Compound & Symmetry & System & Functional & Remark & Result \\
\hline
Pb$_2$STe & Pmm2, orthorhombic & (100) biaxial strain, ε = -3% & DFT (PBE) & doubtful & orientationally averaged effective hole mass (harmonic average) 0.201 mₑ \\
MgAl3 & Cmmm & -1.5% biaxial strain in the (001) plane & DFT (PBEsol) & - & maximum first-shell bond length around magnesium 2.993 Å; strain perpendicular to the (001) plane 1.274 % \\
Ba$_2$Mg$_2$FeF$_{10}$ & C2/m, monoclinic & - & PBE+U & - & net spin moment 0.27 Bohr magnetons per atom \\
WN$_2$ & Fd-3m, cubic & under uniaxial strain of +4.5% in the [001] direction & GW (G₀W₀@PBE) & - & calculated smallest valence-to-conduction band gap at the same k-point 0.739 eV \\